First-principles data

With PET-OMat-S (machine-learned potential), we obtain for Sn₆S₃SeTe₂ (C2/m) a lowest optical-branch frequency at the BZ center (negative for an imaginary mode) of -61.01 cm⁻¹.

Calculations on Lu₂PdAg (P4/mmm) with HSE06 yield a lowest optical-branch frequency at the BZ center (negative for an imaginary mode) of 66.18 cm⁻¹.